Compound & Space group & Case & Functional & Remark & Result \\
\hline
α-cristobalite SiO2(101) with 4.9 single silanols per nm² & - & band of the C-C stretch of CH bonded to two C and Ru (mixed with the bend of CH bonded to two C and Ru; the lower in wavenumber of 2 such; 2 modes per cell) at the reacting site before the step O-Ru(EtCp)* + N2H4 → O-Ru(NHNH2)* + EtCpH (earlier: Ru(EtCp)(dmpd) binds at O-H and loses dmpd as Hdmpd; dmpd = 2,4-dimethylpentadienyl), 1.6 nm² cell & rev-vdW-DF2 & - & mean length of the stretching bonds 1.440 Å \\
added Y atom in a-TaB$_{2}$ & - & starting positions at the largest voids, after relaxation, mean over sites & RPBE on r2SCAN geometries & not checked against measurements; a learned potential made the glass & solution energy (against bulk Y) 0.82 eV \\
Ta(CH$_{3}$O)$_{2}$(NH$_{2}$)* → Ta(CH$_{3}$O)(NH$_{2}$)* + CH$_{3}$O* on TaN(10-11) (ε phase, N-term.) & - & - & rev-vdW-DF2 & this method puts whole depositions too far uphill & reaction energy (each species adsorbed separately) -0.38 eV \\
gaseous GeO(OH)2 & - & name: dihydroxooxogermanium & binary-encounter-Bethe (BEB) theory on G0W0 levels//ωB97X-D3(BJ) & not checked against measurements & total electron-impact ionization cross section at 12 eV 0.137 Å²; total electron-impact ionization cross section at 15 eV 0.815 Å²; total electron-impact ionization cross section at 20 eV 2.48 Å²; total electron-impact ionization cross section at 30 eV 5.08 Å²; total electron-impact ionization cross section at 50 eV 7.57 Å²; total electron-impact ionization cross section at 70 eV 8.36 Å² \\
one adsorbed Sn atom on the bare (10-10) surface of AlN & - & - & transition-state theory on rev-vdW-DF2 with r2SCAN+rVV10's prefactor & the same calculation in r2SCAN+rVV10 missed its lab check on barriers; assumes that the spin changes freely along the path & rate per path of hopping in the easiest direction (25 °C) 2.4e+08 s⁻¹; rate per path of hopping in the easiest direction (100 °C) 1.6e+09 s⁻¹; rate per path of hopping in the easiest direction (250 °C) 1.4e+10 s⁻¹; rate per path of hopping in the easiest direction (400 °C) 4.8e+10 s⁻¹ \\
alpha-aluminium oxide & R-3c & beryllium-for-aluminum substitution (BeAl), charge +2, spin 3/2, about C3 symmetry, nucleus: Al with 6 O at 1.85 to 1.97 Å, 3.41 Å from the atom with the most spin, mean of 3 alike & HSE06 & the isotropic part lacks core polarization & isotropic ²⁷Al hyperfine coupling a -1.63 MHz; axial ²⁷Al hyperfine coupling b (A∥ = a + 2b) 0.21 MHz \\
Pca2₁ ZrO$_{2}$:C (3.12% anion-site substitution, 3.12% of O sites vacant for charge compensation) & - & Zr$_{32}$C$_{2}$O$_{60}$ supercell, zero stress & r2SCAN+rVV10 & - & mean static permittivity (at fixed strain) 27.0; static permittivity along the long axis a (at fixed strain) 22.3; static permittivity along b (at fixed strain) 27.9; static permittivity along the polar axis c (at fixed strain) 30.7 \\
amorphous indium gallium zinc oxide with an atomic ratio of In:Ga:Zn = 5:1:6 & - & pristine & r2SCAN ΔSCF & such values missed their lab check; a learned potential made the glass & change in the mean binding-energy difference O 1s less Ga 2p (relative to crystalline β-Ga2O3, mean over 7 quenched samples) -0.44 eV; change in the mean binding-energy difference O 1s less Ga 2p (relative to crystalline β-Ga2O3, lowest of 7 quenched samples) -0.54 eV; change in the mean binding-energy difference O 1s less Ga 2p (relative to crystalline β-Ga2O3, highest of 7 quenched samples) -0.27 eV; scatter (1σ) of the change in the mean binding-energy difference O 1s less Ga 2p (over 7 quenched samples) 0.09 eV; change in the mean binding-energy difference O 1s less In 3d (relative to crystalline In2O3, mean over 7 quenched samples) -0.03 eV; change in the mean binding-energy difference O 1s less In 3d (relative to crystalline In2O3, lowest of 7 quenched samples) -0.08 eV \\
wurtzite ZnS with Ca on 25% of the cation sites & - & stress-free, one quasi-random Zn36Ca12S48 cell, lowest unconstrained path found for polarization reversal in 48 formula units & r2SCAN+rVV10 & not checked against measurements & switching barrier 60.0 meV per formula unit \\
m-hafnium dioxide & - & indium–niobium complex (InHf–NbHf), spin magnetic moments of 1 and 0 μB in charge states +1 and 0, respectively & DD-r2SCAN & such values missed their lab check & vertical emission energy if radiative (electron capture at charge +1) 4.34 eV \\
4H-SiC & P63mc & F on C's site next to vanadium (V, which isn't a vacancy) on Si's site, 4H polytype, charge +2, spin 1, on the hexagonal site of C and the quasi-cubic site of Si, about C1 symmetry, nucleus: Si with 4 C at 1.87 to 1.90 Å, 3.14 Å from the atom with the most spin, mean of 2 alike & HSE06 & the isotropic part lacks core polarization & principal ²⁹Si hyperfine value (smallest in size) -14.1 MHz; principal ²⁹Si hyperfine value (middle in size) -14.3 MHz; principal ²⁹Si hyperfine value (largest in size) -17.9 MHz \\
Si$_{2}$Cl$_{6}$* → SiCl$_{2}$SiCl$_{3}$* + Cl* on Si-terminated NiSi$_{2}$(111) with 15.6 Si/nm² preadsorbed & - & cell cross-section 1.15 nm^2 & harmonic transition-state theory on rev-vdW-DF2 & this method missed its lab check on clean surfaces' barriers; may be too fast, as any rise to the separated fragments isn't counted & log10 of the forward rate constant in s⁻¹ (200 °C) 6.5; log10 of the forward rate constant in s⁻¹ (300 °C) 7.5; log10 of the forward rate constant in s⁻¹ (400 °C) 8.2; log10 of the reaction probability per collision from the gas (300 °C) -6.0 \\
Ir(hfac)(CO)2 adsorbed on Ir(111) precovered with 15.5 Zn per nm² & - & 1.61 nm² cell, hfac: hexafluoroacetylacetonate & rev-vdW-DF2 & - & shortest bond from adsorbate Ir to surface Zn 2.87 Å; shortest bond from adsorbate O to surface Zn 2.06 Å; longest Ir-C bond length within the adsorbate 2.16 Å; longest C-O bond length within the adsorbate 1.49 Å; Ir-O bond length within the adsorbate 2.09 Å; longest C-C bond length within the adsorbate 1.53 Å \\
HfZrO4 & Pc & Al on Hf's site next to Y on Zr's site, polar orthorhombic phase, Hf and Zr in alternate (001) planes, charge -1, spin 1/2, about C1 symmetry, nucleus: O with 2 Hf at 2.02 to 2.22 Å and 1 Zr at 2.18 Å, 2.59 Å from the atom with the most spin & HSE06 & this charge is never the stable one & isotropic ¹⁷O hyperfine coupling a -15.1 MHz; axial ¹⁷O hyperfine coupling b (A∥ = a + 2b) -12.5 MHz; quadrupole coupling eQVzz/h of ¹⁷O 1.74 MHz; field-gradient asymmetry η 0.59; net spin on the atom (in its Voronoi cell) 0.071 electrons; net s spin on the atom (in its PAW sphere) 0.002 electrons \\
amorphous indium gallium zinc oxide with an atomic ratio of In:Ga:Zn = 1:2:1 & - & O atom (bonded to 1 In and 2 Ga; 2.94 Å from the defect) at interstitial H (charge +1; as a hydroxyl; nearest metals Ga at 2.3 Å, Ga at 2.6 Å, In at 2.7 Å, Ga at 2.8 Å and In at 3.0 Å) & LAK on r2SCAN geometries & such values missed their lab check; a learned potential made the glass & quadrupole coupling C_Q of ¹⁷O 5.50 MHz \\
Si (silicon) & - & native silicon interstitial (Si$_\text{i}$), spin magnetic moments of 0 and 1 μB in charge states +2 and +1, respectively & DD-r2SCAN & one charge is never the lowest (negative U); such barriers missed their lab check, and real ones can be far lower & classical capture barrier from the configuration-coordinate curves (hole capture at charge +1) 0.03 eV \\
rutile GeO2 & P42/mnm & Cr on Ge's site, net spin 2 μB at charge 0 and 3 μB at charge -1 & HSE06 + one-dimensional multiphonon theory & other routes probably dominate; such values missed their lab check badly, and real capture can be far faster & direct multiphonon capture cross-section at 300 K (hole capture at charge -1) 2.5e-15 cm²; direct multiphonon capture cross-section at 150 K (hole capture at charge -1) 4.4e-15 cm²; direct multiphonon capture cross-section at 450 K (hole capture at charge -1) 2.2e-15 cm²; direct multiphonon capture coefficient at 300 K (hole capture at charge -1) 2.6e-08 cm³/s; activation energy of the capture cross-section near 300 K (hole capture at charge -1) -0.01 eV \\
reaction Co(cyclo[C(CHCH3)CHCHCHCH])(EtCp)* → Co(EtCp)* + cyclo[C(CHCH3)CHCHCHCH]* on Co(0001) & - & - & harmonic transition-state theory on optB88-vdW//rev-vdW-DF2 & the same calculation in rev-vdW-DF2 missed its lab check on barriers; an adsorbate's ring lies on the surface, and has nearly left its metal & log10 of the forward rate constant in s⁻¹ (200 °C) 2.6; log10 of the forward rate constant in s⁻¹ (300 °C) 4.4; log10 of the forward rate constant in s⁻¹ (400 °C) 5.7 \\
Ag substituting for Cu at the Σ5 (310)[001] symmetric tilt grain boundary in θ-CuAl$_{2}$ & - & 0.91 nm² per solute atom & PBEsol & not checked against measurements & Rice-Wang change in the work of separation per solute atom (negative if embrittling) (solute at its most stable site on either fracture surface) -0.56 eV \\
β-Si3N4(0001) with 6.0 NH2 and 6.0 NH per nm² & - & band of the antisymmetric Si-N stretch of N bonded to Hf and two Si (one mode per cell) at the reacting site after the step N-HfCl3* + N2H4 → N-HfCl2(NHNH2)* + HCl (earlier: HfCl4 binds at N-H and loses Cl as HCl), 1.5 nm² cell & rev-vdW-DF2 & the product may have lower forms & mean length of the stretching bonds 1.709 Å \\
baddeleyite (zirconium oxide) & - & magnesium–yttrium complex (MgZr–YZr), ground-state structure at each charge state q & DD-r2SCAN & not checked against measurements & relaxation volume (charge 0) 7.4 Å³ \\
ZnO (zinc(II) oxide) & - & silver–nitrogen complex (AgZn–NO), charge 0, spin 1, about C1 symmetry, nucleus: Zn with 3 O at 1.95 Å and 1 N at 2.08 Å, 2.08 Å from the atom with the most spin & PBEsol on HSE06 geometries & the ground state is unsure & quadrupole coupling eQVzz/h of ⁶⁷Zn 19.7 MHz; net spin on the atom (in its Voronoi cell) 0.059 electrons \\
gas-phase reaction Hf(CH3CH(CH3)O)4 + SiH3NHSiH3 → Hf(CH3CH(CH3)O)3(N(SiH3)2) + CH3CH(CH3)OH & - & second reactant: a molecular model of an imide bridge; surface modeled: silicon nitride & transition-state theory with Eckart tunneling on PW6B95-D3(BJ)//ωB97X-D3(BJ) & not checked against measurements; overstated, as the saddle lies below the reactants & log10 of the rate constant in cm³ molecule⁻¹ s⁻¹ (100 °C, high-pressure limit) -18.4; log10 of the rate constant in cm³ molecule⁻¹ s⁻¹ (200 °C, high-pressure limit) -18.2; log10 of the rate constant in cm³ molecule⁻¹ s⁻¹ (300 °C, high-pressure limit) -18.0; log10 of the rate constant in cm³ molecule⁻¹ s⁻¹ (400 °C, high-pressure limit) -17.9 \\
zinc-blende boron arsenide & - & nickel-for-boron substitution (NiB), spin magnetic moments of 2 and 1 μB in charge states -1 and -2, respectively & HSE06 & - & mass-weighted displacement ΔQ between the charge states (-1/-2) 1.80 amu^½ Å; largest displacement of an atom between the charge states (-1/-2) 0.12 Å \\
a single In adatom on Au(111) & - & - & PBEsol & the same calculation in r2SCAN+rVV10 missed its lab check on metal adatoms & adsorption energy from the free atom (negative if bound) -2.996 eV \\
Ru diffusion along the coincidence interface of Rh(111) with Al-terminated α-Al2O3(0001) & - & matched at 3:1 surface cells, rotated by 30°, Al2O3 strained by -2.2% and -2.2% & PBEsol & the same calculation in r2SCAN missed its lab check; an idealized interface; not relaxed in its magnetic state; the cell's two interfaces act on each other across the thin layer & energy of the pair of substitutional Ru and a vacancy on Rh sites above the most stable state of Ru there 1.10 eV \\
bare Ta(110) & - & etch step CH3F(g) → CH3 (on 3 Ta) + F (on 3 Ta) (CH3F breaking its C-F bond), 1.23 nm² cell & rev-vdW-DF2//r2SCAN+rVV10 & not checked against measurements & activation barrier (from the adsorbed state) 0.45 eV; transition-state energy (relative to the separated reactants) 0.14 eV; reverse barrier 3.44 eV; overall barrier (largest rise from any state to a later one) 0.45 eV \\
reaction Si2H6* → 2 SiH3* on Rh(111) precovered with 2.5 Me-amd per nm² & - & 1.57 nm² cell, Me-amd: N,N'-dimethylacetamidinate & RPBE//rev-vdW-DF2 & not checked against measurements; it may split as it lands; a bond is so stretched that an adsorbate may be little more than its pieces & reaction energy (each species adsorbed separately) -3.02 eV \\
amorphous indium gallium zinc oxide with an atomic ratio of In:Ga:Zn = 2:1:3 & - & In atom (bonded to 5 O; 3.29 Å from the defect) at interstitial H (charge +1; as a hydroxyl; nearest metals Zn at 2.2 Å, Zn at 2.4 Å, Zn at 2.4 Å, Zn at 2.5 Å and Zn at 3.2 Å) & LAK on r2SCAN geometries & such values missed their lab check, which had only other elements; a learned potential made the glass; includes a lasting rearrangement of the glass & quadrupole coupling C_Q of ¹¹⁵In -259 MHz \\
CdTe (F-43m) at a substitutional Li doping level of 4.5×10²⁰ cm⁻³ (Cd-site dopant fraction x = 3.12%) & - & ordered neutral dopants, r2SCAN+rVV10 lattice parameters of the pristine host, spin-orbit coupling neglected & HSE06 on r2SCAN geometries & this method missed its lab check & rise of the absorption edge (undoped host with as many holes in rigid bands) 0.262 eV; optical effective mass (undoped host with as many holes in rigid bands) 0.593 m_e; unscreened plasma energy (undoped host with as many holes in rigid bands) 1.02 eV \\
amorphous In-Zn oxide (In:Zn = 2:1) & - & O atom (bonded to 4 In; 3.65 Å from the defect) at interstitial H (charge +1; as a hydroxyl; nearest metals Zn at 2.4 Å, In at 2.6 Å, Zn at 2.8 Å, In at 2.9 Å and In at 2.9 Å) & r2SCAN & such values missed their lab check; a learned potential made the glass & quadrupole coupling C_Q of ¹⁷O -2.94 MHz; field-gradient asymmetry η 0.41 \\
TaI* → Ta* + I* on Si-terminated TaSi$_{2}$(10-12) with 15.7 Si/nm² preadsorbed & - & cell cross-section 1.53 nm^2 & harmonic transition-state theory on rev-vdW-DF2 & this method missed its lab check on clean surfaces' barriers; the surface itself rearranges; the layer rearranges into a lower form than its reference; counts from the reactant's rearranged layer; the top may be too high, as its layer is in a higher form than the reactant's; the layer is metastable & log10 of the forward rate constant in s⁻¹ (200 °C) 1.8; log10 of the forward rate constant in s⁻¹ (300 °C) 3.6; log10 of the forward rate constant in s⁻¹ (400 °C) 4.9 \\